DFT results

Within HSE06, tetragonal Y2Nb2O7 (space group I4_1md) is found to have a computed band gap of 0.98 eV.

AlSbO4 (space group I41md) was studied in G0W0 with spin-orbit coupling, where its computed band gap equals 4.42 eV.

tetragonal Be2SnGe2As2Te (space group P-4m2) was studied in HSE06, where its computed band gap equals 0.59 eV.

tetragonal Li7BiTe2 (space group I4/mmm) was studied in HSE06, where its computed band gap equals 1.40 eV.